| crystal | symmetry | theory | C_abs/V of a small sphere in water (400–700 nm) [μm²/μm³] | C_abs/V of a small sphere in water (700–1350 nm) [μm²/μm³] |
|---|---|---|---|---|
| Ba5Mg4Ga | P4/mmm | r²SCAN | 29 | 9.8 |